DFT results

r2SCAN+rVV10 run on rhombohedral Ca4Se3 (R-3m) finished: ΔEf = -1.95 eV atom⁻¹
HSE06 run on M-type LuTaO4 (C2/c) finished: ΔEf = -3.35 eV atom⁻¹
r²SCAN run on Pr2Au3In5 (Cmc21) finished: ΔEf = -0.65 eV atom⁻¹
r²SCAN run on Zr3Ni4As4 (Immm) finished: ΔEf = -0.83 eV atom⁻¹